DFT results

α-cristobalite SiO2(101) with 4.9 single silanols per nm², loss peak (mostly the umbrella of CH3 bonded to Si) in the infrared difference spectrum (after less before, reacting groups only, field normal to the surface, 20 cm-1 line width) of the step O-SiMe3* + ZrCl4 → O-ZrCl3* + SiMe3Cl (earlier: SiMe3(NMe2) binds at O-H and loses NMe2 as HNMe2), 1.6 nm² cell
functional: r²SCAN+rVV10
remark: such values missed their lab check in r2SCAN+rVV10; the product may have lower forms
harmonic wavenumber: 1275 cm-1